| compound | space group | functional | refractive index at 589 nm (along a) | refractive index at 589 nm (along b) | refractive index at 589 nm (along c) |
|---|---|---|---|---|---|
| orthorhombic YGeSbO₅ | Pbca, No. 61 | r²SCAN shifted to the HSE06 gap | 2.05 | 2.03 | 2.04 |